Calculated properties

Task: estimate the r²SCAN+rVV10 on r²SCAN geometries result for potassium interstitial in amorphous Na2Si2O5 (EF at midgap) (remark: not checked against measurements; a learned potential made the glass).
Answer: equilibrium charge state 1 e

Q: What does PBEsol on r²SCAN geometries give for Cu in solid solution in W2C (tungsten hemicarbide) in P-31m (rich limits from the elemental reference phases or the onset of spontaneous vacancy formation, neglecting secondary compound phases) (remark: the same calculation in r2SCAN missed its lab check)?
A: The equilibrium activation energy Q for diffusion via W vacancies in the W-rich limit, measured from its lowest-energy site is 4.53 eV and the equilibrium activation energy Q for diffusion via W vacancies in the C-rich limit, measured from its lowest-energy site is 4.42 eV.

Task: estimate the r²SCAN+rVV10 result for (Li, B) co-doped layered hexagonal ZnO with 16.7% Li and 16.7% B on the cation sites, layers held flat (zero stress, one Zn32Li8B8O48 special quasirandom structure (SQS)).
Answer: volume per cation site 20.85 Å³ and c-to-a ratio 1.369

Q: What does r²SCAN+rVV10 give for SiMe4 adsorbed on bare Cu2O(111) (molecular adsorption, coverage 0.81 nm⁻²)?
A: The net atoms-in-molecules (Bader) charge on the adsorbate is 0.06 e and the E_vac(after adsorption) − E_vac(before adsorption) is -0.65 eV.

Q: What does r²SCAN+rVV10 give for the 180-degree domain wall lying in (010) in ferroelectric Pca21 Hf0.875Ti0.125O2 (tetragonal distortion of equal sign in both domains, polar layers at the same height, 1 random configuration, cell size 216 sites) (remark: not checked against measurements)?
A: The γDW is 309 mJ/m² and the mean barrier for the wall to move one step, held flat (with oxygen staying in its cation tetrahedron) is 90 mJ/m².

Q: What does LAK on r²SCAN geometries give for an In atom (bonded to 6 O at 2.12 to 2.35 Å) in amorphous form of InGaZnO4 (defect-free, melt-quenched sample 7) (remark: such values missed their lab check, which had only other elements; a learned potential made the glass)?
A: The QCC C_Q for In-115 is 202 MHz.

Q: What does r²SCAN+rVV10 give for benzotriazole adsorbed on amorphous Si3N4 with 4.3 NH2 and 4.3 NH per nm² (molecular adsorption, coverage 0.86 nm⁻²) (remark: one small patch, and a learned potential made the glass; the surface is metastable, as it has a lower form)?
A: The closest H···N hydrogen-bonding contact from adsorbate N-H to the acceptor N is 1.78 angstrom, the largest Δr(N–H) upon adsorption is 0.045 angstrom and the largest Δr(N–N) upon adsorption is -0.014 angstrom.

Q: What does HSE give for Y on Hf's site in HfO2 in Pca21 (net spin 1 μB at charge 0 and 0 μB at charge -1) (remark: the same atoms are lower as another defect; the host itself traps this carrier about as well)?
A: The (1−/0) defect level above the top of the valence band is 0.60 eV and the (1−/0) defect level below the bottom of the conduction band is 5.49 eV.